HfTi4S10 (C2/m), -0.8% biaxial strain in the (001) plane / r2SCAN+rVV10 / longest S–X distance (X = first-shell neighbor): 2.529 Å / strain along the (001) plane normal: 0.645 %
LaZrAs2 (R-3m) / DFT (PBEsol) / ρ(300 K): 24.8 uOhm cm
Mn5Si (Cmmm), at 8 GPa / WC / total magnetic moment per atom: 0.47 μB/atom
TbRu2B2 (I4/mmm) / MACE-MPA-0 (machine-learned potential) / shear modulus (VRH average): 50.82 GPa / VRH Young's modulus: 126.5 GPa / elastic tensor component C11: 210.8 GPa / elastic tensor component C12: 24.58 GPa / elastic tensor component C13: 28.78 GPa / elastic tensor component C33: 162.3 GPa
Mg1 S1 Se4 Te1 Zn5 (Cm, no. 8) / r2SCAN meta-GGA / ⟨ε_∞⟩: 6.053 / directionally averaged long-wavelength refractive index: 2.460
Be3 Mg1 S2 Te2 (R3m, no. 160) / HSE06 hybrid DFT / cell volume per atom: 20.4 Å³ per atom
Bi2 Mn2 Sr1 (I4/mmm, no. 139), P = 0.5 GPa / HSE06 hybrid DFT / calculated E_g (direct): 1.132 eV / largest on-site spin moment: 4.360 μB
NbRu2Pt (P4/mmm), +3.38% shear strain between [100] and [001] / LAK / electronic density of states near the Fermi level (within about 0.2 eV): 0.716 states/eV per atom / avg. Fermi velocity v_F: 4.775 10⁵ m/s / energy relative to the unstrained structure: 10.69 meV per atom / stress in shear: 6.639 GPa